{"formula": "ordered Ga0.6Al0.4As", "sg": "Cm", "case": "substitutional phosphorus impurity at the arsenic site (site 5 of 5), sublattice concentration 1/15", "xc": "MS2", "calculated largest eigenvalue gap in the neighborhood of the Fermi level [eV]": 1.655, "calculated HOMO-LUMO energy gap ΔE_HL [eV]": 1.655, "expt.": "Ga0.6Al0.4As (alloy, F-43m): band gap = 1.92 eV (film, 296 K, band-edge photoluminescence peak energy, composition by AES)"}
{"formula": "AsCCsY2", "sg": "P4mm", "case": "substitutional calcium impurity at the yttrium site, ε_biaxial = +1%, strain plane (001) in the ordered-cell basis, Ca doping level 8.33%", "xc": "PBE0", "remark": "doubtful", "calculated largest eigenvalue gap in the neighborhood of the Fermi level [eV]": 1.060}
{"formula": "ordered Cd0.5Mg0.5S0.5Se0.5", "sg": "Pmm2", "case": "substitutional arsenic impurity at the sulfur site, sublattice concentration 1/8", "xc": "HSE06@PBE", "calculated largest eigenvalue gap in the neighborhood of the Fermi level [eV]": 1.032, "calculated HOMO-LUMO energy gap ΔE_HL [eV]": 0.995, "total spin moment m_s of the cell [μ_B]": 1, "maximum site-projected spin moment [μ_B]": 0.227}
{"formula": "ordered W0.5Mo0.5S1.5Se0.5", "sg": "P3m1", "case": "neutral molybdenum-on-tungsten antisite defect, periodic cell with 24 atoms", "xc": "optB88-vdW", "calculated largest eigenvalue gap in the neighborhood of the Fermi level [eV]": 0.625, "calculated HOMO-LUMO energy gap ΔE_HL [eV]": 0.625}
{"formula": "ordered Hf0.75Ti0.25O2", "sg": "I-42m", "xc": "hybrid DFT (HSE06)", "calculated largest eigenvalue gap in the neighborhood of the Fermi level [eV]": 5.040, "calculated HOMO-LUMO energy gap ΔE_HL [eV]": 5.040}
{"formula": "2H-zinc sulfide", "case": "substitutional iron impurity at the zinc site, doped with 25% iron", "xc": "hybrid DFT (HSE06)", "calculated largest eigenvalue gap in the neighborhood of the Fermi level [eV]": 0.464, "calculated HOMO-LUMO energy gap ΔE_HL [eV]": 0.000, "total spin moment m_s of the cell [μ_B]": 4, "maximum site-projected spin moment [μ_B]": 3.576, "expt.": "undoped ZnS (2H, P63mc): band gap = 3.91 eV (2 K, gap at Gamma)"}
{"formula": "Ga2InO6Sc", "sg": "R3", "case": "substitutional tin impurity at the gallium site (site 2 of 2), doped with 12.5% tin", "xc": "DFT (PBE)", "calculated largest eigenvalue gap in the neighborhood of the Fermi level [eV]": 2.222, "calculated HOMO-LUMO energy gap ΔE_HL [eV]": 0.000}
{"formula": "HfO2", "sg": "Pca21", "case": "Nb substituting for Hf, 1 in 8", "xc": "HSEsol", "calculated largest eigenvalue gap in the neighborhood of the Fermi level [eV]": 3.222, "calculated HOMO-LUMO energy gap ΔE_HL [eV]": 1.703, "total spin moment m_s of the cell [μ_B]": 1, "maximum site-projected spin moment [μ_B]": 0.473, "expt.": "HfO2 (phase not stated): band gap = 6.0 eV (gate oxide)"}
{"formula": "Cd2HgSTe2", "sg": "P3m1", "xc": "hybrid DFT (HSE06)", "calculated largest eigenvalue gap in the neighborhood of the Fermi level [eV]": 0.612, "calculated HOMO-LUMO energy gap ΔE_HL [eV]": 0.612}
{"formula": "Cu2O", "sg": "Pn-3m", "xc": "DFT (PBEsol)", "calculated largest eigenvalue gap in the neighborhood of the Fermi level [eV]": 0.560, "calculated HOMO-LUMO energy gap ΔE_HL [eV]": 0.560, "expt.": "band gap = 2.2 eV (0 K)"}
{"formula": "C2SiTi", "sg": "P3m1", "xc": "DFT (PBE)", "calculated largest eigenvalue gap in the neighborhood of the Fermi level [eV]": 0.455, "calculated HOMO-LUMO energy gap ΔE_HL [eV]": 0.455}
{"formula": "Mg2O3Zn", "sg": "Immm", "case": "neutral zinc vacancy, +1.5% biaxial strain in the (001) plane (cubic {110}), 30-atom supercell", "xc": "SCAN", "calculated largest eigenvalue gap in the neighborhood of the Fermi level [eV]": 3.756, "calculated HOMO-LUMO energy gap ΔE_HL [eV]": 0.000}